Calculated properties

Formula & Space group & Case & Functional & Result \\
\hline
WPt2 & Immm & Pb substituting for W, 1 in 9 & HSE06 hybrid DFT & energy of substitution 1.95 eV \\
CoPPd & P4/nmm, #129 & (100) surface plane, thickness t = 3.6 Å & DFT (PBEsol) & vacuum work function 4.89 eV \\